| crystal | functional | remark | nearest surface Mo distance from adsorbate Al [Å] | nearest surface Mo distance from adsorbate C [Å] | nearest surface Mo distance from adsorbate H [Å] | nearest surface Mo distance from adsorbate F [Å] | carbon–hydrogen bond length in the adsorbate [Å] | d_max(Al-C) within the adsorbate [Å] |
|---|---|---|---|---|---|---|---|---|
| Al(CH3)3F adsorbed on Mo(321) | rev-vdW-DF2 | a bond is so stretched that an adsorbate may be little more than its pieces | 2.63 | 2.33 | 2.04 | 2.19 | 1.15 | 2.16 |